Computed values

dysprosium pyrogermanate(110) surface [Fd3̄m] by r2SCAN (remark: may be polar) -> surface energy 1.69 J/m2
Li₃Ga₅N₆(111̄) surface [Cm] by r2SCAN (remark: may be polar) -> surface energy 1.63 J/m2
Ba2PdH4 [P21/c], (11-1) surface by r²SCAN+rVV10 -> surface energy 0.68 J/m2
ZrPb₂(213̄1) surface [P6₂22] by r2SCAN -> surface energy 0.89 J/m2
YBiO(201) surface [P4/nmm] by r2SCAN -> surface energy 0.50 J/m2
BaIn₂O₄(111) surface [Pnma] by r2SCAN -> surface energy 1.13 J/m2
Ra3ZnTe4 [Pnma], (001) surface by r²SCAN+rVV10 -> surface energy 0.39 J/m2
Sm4Re3Al5 [P21], (011) surface by r2SCAN -> surface energy 1.34 J/m2
Mn₂SnO₆(111) surface [P4₂/mnm] by r2SCAN -> surface energy 1.55 J/m2
barium pyrovanadate(110) surface [C2/m] by r2SCAN -> surface energy 0.53 J/m2
Ni₉Pt₇(022̄1) surface [R3̄m] by r2SCAN -> surface energy 2.03 J/m2
PdPtS₂(101) surface [P4₂/m] by r²SCAN+rVV10 -> surface energy 1.32 J/m2
Li₃Y₅Te₈(011̄2) surface [R3̄m] by r²SCAN+rVV10 -> surface energy 0.51 J/m2
FeOs [Pm-3m], (210) surface by r2SCAN -> surface energy 3.15 J/m2
IrPt3Si2 [P-62m], (11-23) surface by r2SCAN -> surface energy 1.62 J/m2
Sc₆InGa(101̄3) surface [P6̄m2] by r2SCAN -> surface energy 1.36 J/m2